DFT (PBEsol) predicts that tetragonal BaPb<sub>2</sub>Sn<sub>3</sub>O<sub>9</sub> (No. 123) (uniaxial strain ε = +4.5% along [110]) has an average volume per atom of 14.0 A^3/atom.
PET-OMat-S (machine-learned potential) gives cubic GeTiO<sub>4</sub> (No. 216) (-4.5% (001) biaxial strain) an average volume per atom of 22.5 A^3/atom.